DFT results

Task: estimate the r2SCAN meta-GGA result for hexagonal BaSrIn₂Sn₂ (P6₃/mmc).
Answer: absorption of a small sphere in water (400 to 700 nm) 14 μm²/μm³ and absorption of a small sphere in water (700 to 1350 nm) 5.5 μm²/μm³

Q: What does r2SCAN meta-GGA give for LaAg4Au (F-43m)?
A: The absorption of a small sphere in water (400 to 700 nm) is 22 μm²/μm³ and the absorption of a small sphere in water (700 to 1350 nm) is 7.6 μm²/μm³.

Q: What does r2SCAN meta-GGA give for tetragonal ZnInSn₂ (P4/mmm)?
A: The absorption of a small sphere in water (400 to 700 nm) is 3.6 μm²/μm³ and the absorption of a small sphere in water (700 to 1350 nm) is 0.98 μm²/μm³.

Q: What does r²SCAN+rVV10 give for rhombohedral Ba₂RhPt (R3m)?
A: The absorption of a small sphere in water (400 to 700 nm) is 18 μm²/μm³ and the absorption of a small sphere in water (700 to 1350 nm) is 5.0 μm²/μm³.

Task: estimate the r2SCAN meta-GGA result for tetragonal Zr₂RhZn (P4/mmm).
Answer: absorption of a small sphere in water (400 to 700 nm) 18 μm²/μm³ and absorption of a small sphere in water (700 to 1350 nm) 5.2 μm²/μm³

Task: estimate the r2SCAN meta-GGA result for tetragonal Y₃ScPt₁₂ (P4/mmm).
Answer: absorption of a small sphere in water (400 to 700 nm) 8.0 μm²/μm³ and absorption of a small sphere in water (700 to 1350 nm) 5.2 μm²/μm³

Q: What does r2SCAN meta-GGA give for orthorhombic LaMg₄Cu₂ (Cmmm)?
A: The absorption of a small sphere in water (400 to 700 nm) is 20 μm²/μm³ and the absorption of a small sphere in water (700 to 1350 nm) is 3.7 μm²/μm³.

Q: What does r2SCAN meta-GGA give for cubic Nb₃Bi (Pm3̄n)?
A: The absorption of a small sphere in water (400 to 700 nm) is 9.8 μm²/μm³ and the absorption of a small sphere in water (700 to 1350 nm) is 3.6 μm²/μm³.

Q: What does r2SCAN meta-GGA give for tetragonal Hf₂Pd₂Au₂InAl (P4̄m2)?
A: The absorption of a small sphere in water (400 to 700 nm) is 19 μm²/μm³ and the absorption of a small sphere in water (700 to 1350 nm) is 6.1 μm²/μm³.

Task: estimate the r2SCAN meta-GGA result for tetragonal Zr₃Bi (P4/mmm).
Answer: absorption of a small sphere in water (400 to 700 nm) 15 μm²/μm³ and absorption of a small sphere in water (700 to 1350 nm) 5.0 μm²/μm³

Q: What does r2SCAN meta-GGA give for monoclinic Zr₂Ti₃Ni₂ (C2/m)?
A: The absorption of a small sphere in water (400 to 700 nm) is 12 μm²/μm³ and the absorption of a small sphere in water (700 to 1350 nm) is 4.2 μm²/μm³.

Q: What does r2SCAN meta-GGA give for La3RuAg2 (Immm)?
A: The absorption of a small sphere in water (400 to 700 nm) is 17 μm²/μm³ and the absorption of a small sphere in water (700 to 1350 nm) is 5.5 μm²/μm³.